DFT results

Within DFT (LDA), AlN (wurtzite) (stress-free, uniform polarization reversal through the layered hexagonal structure) (remark: the same calculation in r2SCAN+rVV10 missed its lab check; real films switch at far lower fields) is found to have an ideal coercive field from the steepest point of the switching energy profile, forward of 28.4 MV/cm and a backward intrinsic coercive field (maximum-slope estimate from the switching path) of 28.4 MV/cm. wurtzite AlN alloyed with Ga at 33.3% of the cation sites (unstressed, one Al₃₂Ga₁₆N₄₈ SQS, uniform polarity inversion across the flat-layer hexagonal state) was studied in DFT (PBEsol) (remark: the same calculation in r2SCAN+rVV10 missed its lab check; real films switch at far lower fields), where its ideal coercive field from the steepest point of the switching energy profile, forward equals 36.0 MV/cm and its backward intrinsic coercive field (maximum-slope estimate from the switching path) equals 36.4 MV/cm.